Crystal & System & Functional & Remark & Result \\
\hline
rock salt GaN with Er on 8.33% of the cation sites & stress-free, one quasi-random Ga44Er4N48 cell & DFT-LDA & the same calculation in r2SCAN+rVV10 missed its lab check & E − Ewz 727.5 meV per formula unit \\
N2H4 adsorbed on β-Si3N4(0001) with 6.0 F and 6.0 NH per nm² & coverage 0.67 per nm², intact & r²SCAN+rVV10 & - & net Bader charge of the adsorbate 0.07 e; ΔE_vac on adsorption -0.52 eV \\
aqueous conversion of [In(NH3)(OH)(H2O)4]²⁺ (octahedral, singlet) to [In(NH3)(OH)(H2O)5]²⁺ (pentagonal bipyramidal, singlet) & balancing H2O in the liquid state & PBE0-D3(BJ)/SMD//B3LYP-D4 with no outer waters & not checked against measurements & standard Gibbs energy difference (products − reactants) at 25 °C 16.7 kJ mol⁻¹ \\
OH-terminated amorphous Al₂O₃ (7.2 OH nm⁻²) & diethyl disulfide adsorbed, 1.11 nm² periodic slab model & transition-state theory on HSE06-D3(BJ)//r²SCAN+rVV10 & not checked against measurements; one patch of a glass that a learned potential made; the slab has a lower form & activation energy of non-dissociative desorption at 250 °C (Arrhenius) 1.11 eV; log10 of the first-order rate constant for molecular desorption in s⁻¹ at 150 °C 4.1; log10 of the first-order rate constant for molecular desorption in s⁻¹ at 250 °C 6.6; log10 of the first-order rate constant for molecular desorption in s⁻¹ at 350 °C 8.3; log10 of the first-order rate constant for molecular desorption in s⁻¹ at 450 °C 9.5 \\
CHCHC adsorbed on Mo(110) & - & r²SCAN+rVV10//rev-vdW-DF2 & the same calculation in rev-vdW-DF2 missed its lab check & ΔE_form (ref. CH₄(g) and H₂(g)) 2.37 eV \\
Al at the coincidence interface of Mo(001) with TiN(001) & substituting on the most open Mo site, one solute atom per 0.79 nm², matched at 8:9 surface cells, rotated by 45°, TiN strained by -0.7% and -0.7% & r2SCAN meta-GGA & not checked against measurements; an idealized interface, with no sites tried inside the TiN & solute segregation energy, referenced to a substitutional site in bulk Mo (negative values favour segregation) 0.66 eV \\
a-In–Ga–Zn–O with cation ratio In:Ga:Zn = 10:1:1 & H atom (neighbours In at 1.81 Å (which has 5 O), In at 1.88 Å (4 O); nearest O at 2.61 and 2.64 Å) at an O vacancy holding two H (charge 0; as two H on metals; the missing O was bonded to 4 In; nearest metals In at 2.1 Å, In at 2.2 Å, In at 2.3 Å, In at 2.3 Å and In at 3.4 Å) & HSE06 on r²SCAN geometries & such values missed their lab check, which had only other elements; a learned potential made the glass & NQCC C_Q for ²H 0.076 MHz; electric field gradient asymmetry parameter 0.15 \\
wurtzite Ga0.75Sc0.25N with Al on 16.7% of the cation sites & stress-free, one quasi-random Ga28Sc12Al8N48 cell & DFT-LDA & - & unit-cell edge length a 3.230 Å; c-axis lattice parameter 5.106 Å \\